First-principles data

| Compound | Case | Functional | Remark | Energy relative to the bulk rutile (P42/mnm) phase [meV per cation] | Energy of the crystal that it was cut from relative to the bulk rutile (P42/mnm) phase [meV per cation] |
|---|---|---|---|---|---|
| free-standing brookite TiO2(100) slab with 6 cation layers | indexed on a 9.2 × 5.4 × 5.1 Å cell, in-plane lattice relaxed, with areas as cut, bare | one-shot HSE06 on r²SCAN+rVV10 orbitals and geometries | not checked against measurements; these methods wrongly put other TiO2 phases below rutile | 221.0 | -42.7 |